We ran DFT (LDA) on P42/nmc-phase Hf0.5Zr0.5O2 whose cation sites are 3.12% Ba and whose O sites are 1.56% vacant, the vacancies compensating the dopant (epitaxially strained to the (001) plane of the polar phase at +1% biaxial strain, in its own lowest-energy orientation, single Zr16Hf15BaO63 SQS) (remark: not checked against measurements; the tetragonal cell is distorted, and is tetragonal only on average) and found that its mean electronic dielectric constant is 5.29.

We ran harmonic transition-state theory on rev-vdW-DF2 on Al(C2H5) + H → Al + C2H6 (all species adsorbed on Al-terminated Al3Ta(110)) (remark: this method missed its lab check on barriers; a lower minimum lies just before the saddle) and found that its base-10 logarithm of the per-site forward rate constant in s⁻¹ at 200 °C and unit coverages is -0.3, its base-10 logarithm of the per-site forward rate constant in s⁻¹ at 300 °C and unit coverages is 2.0 and its base-10 logarithm of the per-site forward rate constant in s⁻¹ at 400 °C and unit coverages is 3.6.

When the gold interstitial in β-Si3N4 (P63/m) (charge 0, spin 1/2, about C3h symmetry, nucleus: Si with 4 N at 1.72 to 1.75 Å, 3.09 Å from the atom with the most spin, mean of 6 alike) is calculated with DD-PBE0 on HSE06 geometries, the N↑ − N↓ in the atom's Voronoi cell is 0.002 electrons.

When the reaction Si-CH3 + H2 → Si-H + CH4 of one molecule with one Si-CH3 bond in OSG network (SiCOH) of composition Si27C18O45H54 with 1.5 silicon atoms per CH3 group (cleavage product of one typical scissile bond (1.83 Å), from attack at Si bearing 3 O and 1 C, leaving-group C attached to 3 H and 1 Si at 109°, 111° and 112° to the original bond) is calculated with r2SCAN+rVV10 (remark: the glass is a bond-switching model), the partial charge of the attacked silicon from Bader analysis is 3.14 e and the partial charge (Bader) on the attacking H of the molecule is -0.67 e.

We ran RPBE ΔSCF on r2SCAN+rVV10 geometries on a Cl atom (bonded to Mo, and to Al and 2 Ru of the surface) of intact adsorbed MoO2Cl2 on bare, unpassivated (110) RuAl (adsorbate coverage of 1.00 per nm²) (remark: its lab check passed, but had no case like this; partly dissociated, with a bond stretched by over 18%; at best metastable, as a reacted form is lower) and found that its binding energy of the Cl 2p3/2 photoemission line (zero at the Fermi level, calibrated using one measured line) is 199.21 eV.

We ran ωB97M-V//ωB97X-D3(BJ) on the dissociation of gaseous CF2ICF2I into two CF2I fragments (parent molecule: tetrafluoro-1,2-diiodoethane) (remark: not checked against measurements) and found that its ΔE_diss(0 K) is 3.70 eV.

When the gas-phase dissociative ionization e⁻ + PGMEA → CH3OCH2CH(O)CH3 + CH3CO⁺ + 2 e⁻ (parent molecule: 1-methoxy-2-propyl acetate) is calculated with B2GP-PLYP-D3(BJ)//ωB97X-D3(BJ) (remark: this method's mean absolute error is over its lab check's limit), the thermochemical onset at 0 K is 11.14 eV.

We ran RPBE ΔSCF on r2SCAN+rVV10 geometries on a Mo atom (in F4Mo; bonded to 4 F, and to W of the surface) of reacted MoF6 (split into F4Mo (on W) and 2 × F (on W)) on clean W(110) surface (adsorbate coverage of 0.88 per nm²) (remark: not checked against measurements; other products may be lower; less sure for a transition metal in a compound) and found that its Mo 3d5/2 binding energy shift relative to Mo bonded to 6 F in gas-phase MoF6, with the work function of the adsorbate-free surface added is -9.47 eV.